{"formula": "YAl3N4", "sg": "P6_3mc", "xc": "r2SCAN", "electronic dielectric constant": 4.90, "lowest optical phonon frequency at Γ [cm-1]": 135, "maximum zone-center phonon frequency with LO-TO splitting [cm-1]": 838, "average polar-mode frequency ⟨ω⟩ [cm-1]": 437}
{"formula": "NaBa4Be2Zr2B6O18ICl2", "sg": "P4_2nm", "xc": "r2SCAN", "electronic dielectric constant": 3.11, "lowest optical phonon frequency at Γ [cm-1]": 24, "maximum zone-center phonon frequency with LO-TO splitting [cm-1]": 1426, "average polar-mode frequency ⟨ω⟩ [cm-1]": 115}
{"formula": "silicon(IV) oxide", "sg": "Pna2_1", "xc": "r2SCAN", "electronic dielectric constant": 2.15, "lowest optical phonon frequency at Γ [cm-1]": 74, "maximum zone-center phonon frequency with LO-TO splitting [cm-1]": 1264, "observed": "SiO2 (phase not stated): electronic permittivity 2.37"}
{"formula": "Mn4Ti3Ge2O18", "sg": "C2/m", "xc": "PBEsol+U, on the structure from r²SCAN+U", "electronic dielectric constant": 7.22}
{"formula": "BaPt", "sg": "Fm-3m", "xc": "HSE06", "electronic dielectric constant": 13.14, "lowest optical phonon frequency at Γ [cm-1]": 69, "maximum zone-center phonon frequency with LO-TO splitting [cm-1]": 101}
{"formula": "W4Se5S3", "sg": "R3m", "xc": "r2SCAN", "electronic dielectric constant": 11.38}
{"formula": "Lu2HfO5", "sg": "Cmcm", "xc": "PBE0", "electronic dielectric constant": 3.41, "lowest optical phonon frequency at Γ [cm-1]": 77, "maximum zone-center phonon frequency with LO-TO splitting [cm-1]": 781}
{"formula": "AgNbO3", "sg": "R3c", "xc": "r2SCAN", "electronic dielectric constant": 6.18}
{"formula": "monoclinic tungstia", "sg": "P2_1/c", "xc": "r2SCAN", "electronic dielectric constant": 5.32, "lowest optical phonon frequency at Γ [cm-1]": 36, "maximum zone-center phonon frequency with LO-TO splitting [cm-1]": 1075, "average polar-mode frequency ⟨ω⟩ [cm-1]": 100, "observed": "electronic permittivity 5 (300 K)"}
{"formula": "Ba8Hf3Zr5O24", "sg": "R-3m", "xc": "r2SCAN", "electronic dielectric constant": 4.43, "lowest optical phonon frequency at Γ [cm-1]": 35, "maximum zone-center phonon frequency with LO-TO splitting [cm-1]": 806, "average polar-mode frequency ⟨ω⟩ [cm-1]": 136, "smallest principal static dielectric constant": 46.6}
{"formula": "titanium(IV) oxide-II", "xc": "HSE06", "electronic dielectric constant": 5.91, "lowest optical phonon frequency at Γ [cm-1]": 144, "maximum zone-center phonon frequency with LO-TO splitting [cm-1]": 878, "observed": "TiO2 (rutile, P42/mnm): electronic permittivity 7.3 (square of refractive index)"}
{"formula": "AlCr2Nb3O12", "sg": "P2/c", "xc": "PBEsol+U", "electronic dielectric constant": 6.12, "lowest optical phonon frequency at Γ [cm-1]": 84, "maximum zone-center phonon frequency with LO-TO splitting [cm-1]": 831, "birefringence in the static limit": 1.55, "wavenumber of the lowest infrared-active vibration [cm-1]": 200}
{"formula": "Li3Nb5O14", "sg": "R3", "xc": "HSE06", "electronic dielectric constant": 4.58, "lowest optical phonon frequency at Γ [cm-1]": 86, "maximum zone-center phonon frequency with LO-TO splitting [cm-1]": 954}
{"formula": "Cs2Er2W2SiO12", "sg": "P2_12_12_1", "xc": "PBE0", "electronic dielectric constant": 2.78}
{"formula": "Sb4BO6(BO3)", "sg": "P2_1", "xc": "HSEsol", "electronic dielectric constant": 2.86, "lowest optical phonon frequency at Γ [cm-1]": 14, "maximum zone-center phonon frequency with LO-TO splitting [cm-1]": 1486}
{"formula": "MgV2O4", "sg": "I4_1/a", "xc": "HSE06, on the structure from r²SCAN+U", "electronic dielectric constant": 4.16}
{"formula": "La2InN3", "sg": "C2/c", "xc": "r²SCANh", "electronic dielectric constant": 7.28, "lowest optical phonon frequency at Γ [cm-1]": 48, "maximum zone-center phonon frequency with LO-TO splitting [cm-1]": 740}
{"formula": "CuMo2O7", "sg": "P2/c", "xc": "HSE06, on the structure from r²SCAN+U", "electronic dielectric constant": 3.61}
{"formula": "Sm2Zr3O9", "sg": "P-1", "xc": "r2SCAN", "electronic dielectric constant": 4.63, "lowest optical phonon frequency at Γ [cm-1]": 70, "maximum zone-center phonon frequency with LO-TO splitting [cm-1]": 794, "average polar-mode frequency ⟨ω⟩ [cm-1]": 127}
{"formula": "La2ScAlO6", "sg": "R-3", "xc": "r2SCAN", "electronic dielectric constant": 4.57, "lowest optical phonon frequency at Γ [cm-1]": 34, "maximum zone-center phonon frequency with LO-TO splitting [cm-1]": 731, "average polar-mode frequency ⟨ω⟩ [cm-1]": 152}
{"formula": "Ga2Ti8GeO21", "sg": "Imm2", "xc": "B3LYP", "electronic dielectric constant": 3.79, "lowest optical phonon frequency at Γ [cm-1]": 45, "maximum zone-center phonon frequency with LO-TO splitting [cm-1]": 895}
{"formula": "WMoO6", "sg": "P-1", "xc": "r²SCAN+U", "electronic dielectric constant": 5.39, "lowest optical phonon frequency at Γ [cm-1]": 65, "maximum zone-center phonon frequency with LO-TO splitting [cm-1]": 1047, "wavenumber of the lowest infrared-active vibration [cm-1]": 132, "birefringence in the static limit": 4.01}
{"formula": "Cs4Re2O9", "sg": "P4/n", "xc": "r²SCAN0", "electronic dielectric constant": 2.22, "lowest optical phonon frequency at Γ [cm-1]": -16, "maximum zone-center phonon frequency with LO-TO splitting [cm-1]": 1052}
{"formula": "Sr2CrVO6", "sg": "Fm-3m", "xc": "HSE06, on the structure from r²SCAN+U", "electronic dielectric constant": 6.15}
{"formula": "Na3Li(CN2)2", "sg": "R-3", "xc": "r2SCAN", "electronic dielectric constant": 2.56, "lowest optic-mode frequency ω_opt,min [cm-1]": 99, "maximum zone-center phonon frequency with LO-TO splitting [cm-1]": 2092, "reciprocal effective permittivity for polarons (1/ε∞ − 1/ε0)": 0.204}
{"formula": "BaLa2O4", "sg": "Fd-3m", "xc": "r2SCAN", "electronic dielectric constant": 3.72, "lowest optical phonon frequency at Γ [cm-1]": 69, "maximum zone-center phonon frequency with LO-TO splitting [cm-1]": 492, "average polar-mode frequency ⟨ω⟩ [cm-1]": 190}
{"formula": "Li2BiAuO4", "sg": "I4/mcm", "xc": "HSE06", "electronic dielectric constant": 6.67, "lowest optical phonon frequency at Γ [cm-1]": -214, "maximum zone-center phonon frequency with LO-TO splitting [cm-1]": 652}
{"formula": "BaAcScZrO6", "sg": "C2/m", "xc": "LDA", "electronic dielectric constant": 4.96, "lowest optical phonon frequency at Γ [cm-1]": 65, "maximum zone-center phonon frequency with LO-TO splitting [cm-1]": 772, "average polar-mode frequency ⟨ω⟩ [cm-1]": 142}
{"formula": "LaNb3O6", "sg": "P6_322", "xc": "r²SCANh", "electronic dielectric constant": 7.96, "lowest optical phonon frequency at Γ [cm-1]": 64, "maximum zone-center phonon frequency with LO-TO splitting [cm-1]": 717}
{"formula": "CaWO4", "sg": "I41/amd", "xc": "r²SCAN0", "electronic dielectric constant": 2.91, "lowest optical phonon frequency at Γ [cm-1]": 73, "maximum zone-center phonon frequency with LO-TO splitting [cm-1]": 1019, "observed": "CaWO4 (I41/a): electronic permittivity 3.5 (single crystal, along c)"}
{"formula": "ZnAl3GeN5", "sg": "P2_1", "xc": "r2SCAN", "electronic dielectric constant": 4.68, "lowest optical phonon frequency at Γ [cm-1]": 60, "maximum zone-center phonon frequency with LO-TO splitting [cm-1]": 900, "average polar-mode frequency ⟨ω⟩ [cm-1]": 598}
{"formula": "Sn3GeS4", "sg": "R3", "xc": "r²SCANh", "electronic dielectric constant": 9.93, "lowest optical phonon frequency at Γ [cm-1]": 37, "maximum zone-center phonon frequency with LO-TO splitting [cm-1]": 312}